{"formula": "CInTi2", "sg": "P63/mmc", "xc": "r²SCAN", "average DOS within approximately ±0.2 eV of the Fermi level [states/eV per atom]": 0.292}
{"formula": "rock-salt SSc", "case": "+1% equibiaxial strain in (111)", "xc": "r²SCAN", "remark": "without LO-TO splitting", "highest Γ-point phonon frequency [cm⁻¹]": 310}